DFT results

With r2SCAN+SOC, we obtain for Au₂AgIn in I4̄m2, No. 119 an average DOS within approximately ±0.2 eV of the Fermi level of 0.283 states/eV per atom and a mean magnitude of the group velocity on the Fermi surface of 11.03 10⁵ m/s.
Calculations on the Hf₂CrB₆(101̄0) surface in P6/mmm, No. 191 (18.4 Å thin film) with PBEsol yield an average DOS within approximately ±0.2 eV of the Fermi level of 0.284 states/eV per atom, an electron spin polarization in an energy window around EF of 29.77 % and a largest on-site spin moment of 1.596 μ_B.
Calculations on Nb2Mo3 in P4/mmm with r2SCAN yield an average DOS within approximately ±0.2 eV of the Fermi level of 0.581 states/eV per atom.
With PBEsol, we obtain for the CuTeSe(001) surface in P2₁3, No. 198 (9.4 Å thin film) an average DOS within approximately ±0.2 eV of the Fermi level of 0.645 states/eV per atom.
With r2SCAN, we obtain for the (100) surface of Ca2Ni2GaC in Immm (4.0 Å film) an average DOS within approximately ±0.2 eV of the Fermi level of 1.087 states/eV per atom.
Calculations on the (11-20) surface of BaLa2Co in R3m (4.1 Å film) with vdW-DF-cx yield an average DOS within approximately ±0.2 eV of the Fermi level of 0.915 states/eV per atom.
With PBEsol, we obtain for a (100) film of Fe₂Pd₃Ni (thickness ≈ 12 Å, indexed as {112} in the underlying tetragonal cell) an average DOS within approximately ±0.2 eV of the Fermi level of 0.829 states/eV per atom, an electron spin polarization in an energy window around EF of -61.38 % and a largest on-site spin moment of 3.259 μ_B.
With r2SCAN+D3(BJ), we obtain for NbSnS₄ in C2/m, No. 12 an average DOS within approximately ±0.2 eV of the Fermi level of 0.423 states/eV per atom.